With DFT (PBEsol), we obtain for RhNaRb2H6 (P-3m1) a G_Hill of 8.53 GPa, a Young's modulus (Voigt–Reuss–Hill average) of 21.00 GPa, a C11 of 29.06 GPa, a C12 of 8.94 GPa, a C13 of -1.15 GPa and a C33 of 46.18 GPa.
With SevenNet-0 (machine-learned potential), we obtain for CuRuTa2 (Cmmm) (remark: doubtful: it relaxed to a cell whose proportions differ from the given one's by over 8%) a G_Hill of 28.14 GPa, a Young's modulus (Voigt–Reuss–Hill average) of 80.62 GPa, a VRH Poisson's ratio of 0.432, a longitudinal sound velocity vl (polycrystalline) of 4.132 km/s, a vt (polycrystal) of 1.425 km/s and a θD from elastic constants of 192.3 K.
Calculations on AlGa2ZnBa (I-4m2) with PET-MAD-S 1.6 (machine-learned potential) yield a G_Hill of 37.39 GPa, a Young's modulus (Voigt–Reuss–Hill average) of 90.17 GPa, a C11 of 101.2 GPa, a C12 of 19.43 GPa, a C13 of 34.84 GPa and a C33 of 79.44 GPa.
Calculations on Cd8S6SeTe (R3m) with PET-OMAD-S (machine-learned potential) yield a G_Hill of 16.16 GPa, a Young's modulus (Voigt–Reuss–Hill average) of 44.20 GPa, a C11 of 81.58 GPa, a C12 of 45.06 GPa, a C13 of 39.88 GPa and a C33 of 89.28 GPa.
With MACE-MPA-0 (machine-learned potential), we obtain for Ir4NbTa3La2 (C222) a G_Hill of 42.67 GPa, a Young's modulus (Voigt–Reuss–Hill average) of 116.1 GPa, a max. Γ phonon freq. (computed cell) of 206.6 1/cm, an energy of mixing ΔE_mix (reference states: LaTa2Ir2 and LaNb2Ir2, both in space group I4/mmm) of 0.713 meV per atom, a VRH Poisson's ratio of 0.361 and a longitudinal sound velocity vl (polycrystalline) of 3.889 km/s.
With SevenNet-0 (machine-learned potential), we obtain for Ga5P4Bi (R3m) a G_Hill of 15.62 GPa, a Young's modulus (Voigt–Reuss–Hill average) of 42.95 GPa, a C11 of 84.51 GPa, a C12 of 41.91 GPa, a C13 of 42.29 GPa and a C33 of 94.06 GPa.
With EAM (force field), we obtain for AlAuTi (P-6m2) (remark: doubtful: it relaxed to a cell whose proportions differ from the given one's by over 8%) a G_Hill of 22.94 GPa, a Young's modulus (Voigt–Reuss–Hill average) of 63.97 GPa, an E − E(F-43m) of -341.7 meV per atom, a VRH Poisson's ratio of 0.394, a longitudinal sound velocity vl (polycrystalline) of 3.962 km/s and a vt (polycrystal) of 1.656 km/s.
With SevenNet-0 (machine-learned potential), we obtain for Sn4SSe2Te (P2/m) a G_Hill of 17.32 GPa, a Young's modulus (Voigt–Reuss–Hill average) of 45.25 GPa, a VRH Poisson's ratio of 0.306, a longitudinal sound velocity vl (polycrystalline) of 3.278 km/s, a vt (polycrystal) of 1.731 km/s and a θD from elastic constants of 188.7 K.
With MACE-MPA-0 (machine-learned potential), we obtain for Nb5TaN6 (P-6m2) a G_Hill of 182.5 GPa, a Young's modulus (Voigt–Reuss–Hill average) of 466.2 GPa, a C11 of 603.2 GPa, a C12 of 205.0 GPa, a C13 of 235.7 GPa and a C33 of 576.1 GPa.
With PET-MAD-S 1.6 (machine-learned potential), we obtain for GaInAlBSb3As (Pm) a G_Hill of 31.80 GPa, a Young's modulus (Voigt–Reuss–Hill average) of 80.41 GPa, a max. Γ phonon freq. (computed cell) of 517.8 1/cm, an energy of mixing ΔE_mix (reference states: AlInGaBAs4 and AlInGaBSb4, both in space group Pm) of 51.54 meV per atom, a VRH Poisson's ratio of 0.265 and an empirically estimated Vickers hardness of 4.801 GPa.
Calculations on Zn2LiNaK2S4 (C222) with DFT (PBEsol) yield a G_Hill of 12.83 GPa, a Young's modulus (Voigt–Reuss–Hill average) of 33.65 GPa, a VRH Poisson's ratio of 0.311, a longitudinal sound velocity vl (polycrystalline) of 4.040 km/s and a vt (polycrystal) of 2.116 km/s.
With PET-MAD-S 1.6 (machine-learned potential), we obtain for CdNaAs (P-6m2) a G_Hill of 7.80 GPa, a Young's modulus (Voigt–Reuss–Hill average) of 21.77 GPa, a C11 of 94.04 GPa, a C12 of 61.78 GPa, a C13 of 6.14 GPa and a C33 of 37.96 GPa.
Calculations on CdZnHg2STe3 (Amm2) with Stillinger-Weber (force field) yield a G_Hill of 18.97 GPa, a Young's modulus (Voigt–Reuss–Hill average) of 50.31 GPa, a max. Γ phonon freq. (computed cell) of 343.1 1/cm, an energy of mixing ΔE_mix (reference states: CdHg3STe3 and CdZn3STe3, both in space group Amm2) of 0.653 meV per atom, a VRH Poisson's ratio of 0.326 and a longitudinal sound velocity vl (polycrystalline) of 3.273 km/s.
Calculations on spinel Sc2ZnO4 with PET-MAD-S 1.6 (machine-learned potential) yield a G_Hill of 80.08 GPa, a Young's modulus (Voigt–Reuss–Hill average) of 206.4 GPa, a C11 of 243.8 GPa, a C12 of 122.5 GPa, a C44 of 96.45 GPa and a VRH Poisson's ratio of 0.289.
With PET-OMAD-S (machine-learned potential), we obtain for HfSeH2 (Pmn21) a G_Hill of 69.05 GPa, a Young's modulus (Voigt–Reuss–Hill average) of 170.5 GPa, a VRH Poisson's ratio of 0.234, a longitudinal sound velocity vl (polycrystalline) of 4.611 km/s, a vt (polycrystal) of 2.716 km/s and a θD from elastic constants of 396.9 K.
With DFT (PBEsol), we obtain for LiCsS (R-3m) a G_Hill of 3.77 GPa, a Young's modulus (Voigt–Reuss–Hill average) of 9.27 GPa, a C11 of 22.28 GPa, a C12 of 4.79 GPa and a C13 of 2.13 GPa.
Calculations on V3ScB8 (P6/mmm) with PET-OMat-S (machine-learned potential) yield a G_Hill of 230.8 GPa, a Young's modulus (Voigt–Reuss–Hill average) of 528.4 GPa, a C11 of 620.4 GPa, a C12 of 99.74 GPa, a C13 of 94.31 GPa and a C33 of 441.5 GPa.
Calculations on Cd2SrO3 (Immm) with DFT (PBEsol) yield a G_Hill of 38.04 GPa, a Young's modulus (Voigt–Reuss–Hill average) of 101.8 GPa, a VRH Poisson's ratio of 0.337, a longitudinal sound velocity vl (polycrystalline) of 4.806 km/s, a vt (polycrystal) of 2.381 km/s and a θD from elastic constants of 323.6 K.
With SevenNet-l3i5 (machine-learned potential), we obtain for ordered MoGe0.25Si1.75 (Pmm2) a G_Hill of 89.05 GPa, a Young's modulus (Voigt–Reuss–Hill average) of 233.3 GPa, a VRH Poisson's ratio of 0.310, a longitudinal sound velocity vl (polycrystalline) of 7.048 km/s, a vt (polycrystal) of 3.699 km/s and a θD from elastic constants of 512.5 K.
Calculations on Pd2TaHf3Sb6 (Fmm2) with PET-MAD-S 1.6 (machine-learned potential) yield a G_Hill of 39.54 GPa, a Young's modulus (Voigt–Reuss–Hill average) of 105.9 GPa, a max. Γ phonon freq. (computed cell) of 193.9 1/cm, an energy of mixing ΔE_mix (reference states: Ta2PdSb3 and Hf2PdSb3, both in space group P-4m2) of 3.336 meV per atom, a VRH Poisson's ratio of 0.339 and a longitudinal sound velocity vl (polycrystalline) of 3.914 km/s.
Calculations on Cu4ZrMg (F-43m) with SevenNet-l3i5 (machine-learned potential) yield a G_Hill of 45.05 GPa, a Young's modulus (Voigt–Reuss–Hill average) of 120.2 GPa, a C11 of 168.4 GPa, a C12 of 97.28 GPa, a C44 of 52.77 GPa and a VRH Poisson's ratio of 0.334.
With DFT (PBEsol), we obtain for In4PAs2Sb (P-4m2) a G_Hill of 25.11 GPa, a Young's modulus (Voigt–Reuss–Hill average) of 65.26 GPa, a C11 of 92.51 GPa, a C12 of 27.69 GPa, a C13 of 42.94 GPa and a C33 of 75.89 GPa.
With SOGGA, we obtain for NbTaAsP (Pc) a G_Hill of 112.8 GPa, a Young's modulus (Voigt–Reuss–Hill average) of 285.6 GPa, a VRH Poisson's ratio of 0.266, a longitudinal sound velocity vl (polycrystalline) of 6.019 km/s, a vt (polycrystal) of 3.399 km/s and a θD from elastic constants of 445.3 K.
With MACE-MPA-0 (machine-learned potential), we obtain for Pt2Ta5Ti (P-4m2) a G_Hill of 99.80 GPa, a Young's modulus (Voigt–Reuss–Hill average) of 266.2 GPa, a C11 of 438.4 GPa, a C12 of 174.2 GPa, a C13 of 188.0 GPa and a C33 of 425.3 GPa.
Calculations on Cu2Pt3Sr (P6/mmm) with HSE06 hybrid DFT yield a G_Hill of 67.08 GPa, a Young's modulus (Voigt–Reuss–Hill average) of 173.1 GPa, a C11 of 238.9 GPa, a C12 of 96.19 GPa, a C13 of 79.28 GPa and a C33 of 250.8 GPa.
With PET-OMAD-S (machine-learned potential), we obtain for LaSbO4 (Cmmm) a G_Hill of 34.15 GPa, a Young's modulus (Voigt–Reuss–Hill average) of 94.52 GPa, a VRH Poisson's ratio of 0.384, a longitudinal sound velocity vl (polycrystalline) of 5.515 km/s, a vt (polycrystal) of 2.396 km/s and a θD from elastic constants of 325.9 K.
With MACE-MPA-0 (machine-learned potential), we obtain for Sn4Hg3CdSe4 (P3m1) (remark: doubtful: it relaxed to a cell whose proportions differ from the given one's by over 8%) a G_Hill of 5.48 GPa, a Young's modulus (Voigt–Reuss–Hill average) of 14.66 GPa, a C11 of 30.93 GPa, a C12 of 11.89 GPa, a C13 of 13.02 GPa and a C33 of 13.24 GPa.
With PET-MAD-S 1.6 (machine-learned potential), we obtain for Au5In (R32) a G_Hill of 18.66 GPa, a Young's modulus (Voigt–Reuss–Hill average) of 52.84 GPa, a C11 of 130.3 GPa, a C12 of 96.66 GPa, a C13 of 89.29 GPa and a C33 of 129.1 GPa.
Calculations on Mg2BaCs2S4 (C2/m) with PET-OMAD-S (machine-learned potential) yield a G_Hill of 12.37 GPa, a Young's modulus (Voigt–Reuss–Hill average) of 30.95 GPa, a VRH Poisson's ratio of 0.252, a longitudinal sound velocity vl (polycrystalline) of 3.268 km/s, a vt (polycrystal) of 1.883 km/s and a θD from elastic constants of 198.8 K.
Calculations on W2V5Ti (I4/mmm) with PET-MAD-S 1.6 (machine-learned potential) yield a G_Hill of 39.76 GPa, a Young's modulus (Voigt–Reuss–Hill average) of 110.1 GPa, a C11 of 222.6 GPa, a C12 of 125.8 GPa, a C13 of 127.4 GPa and a C33 of 226.7 GPa.
With MACE-MPA-0 (machine-learned potential), we obtain for MnAgSe2 (I-42d) (remark: not the ground state) a G_Hill of 9.24 GPa, a Young's modulus (Voigt–Reuss–Hill average) of 26.21 GPa, a VRH Poisson's ratio of 0.419, a longitudinal sound velocity vl (polycrystalline) of 3.579 km/s, a vt (polycrystal) of 1.337 km/s and a θD from elastic constants of 152.9 K.
Calculations on B2PN (R3m) with PET-OMAD-S (machine-learned potential) yield a G_Hill of 174.2 GPa, a Young's modulus (Voigt–Reuss–Hill average) of 413.0 GPa, a C11 of 405.0 GPa, a C12 of 91.46 GPa, a C13 of 99.80 GPa and a C33 of 609.3 GPa.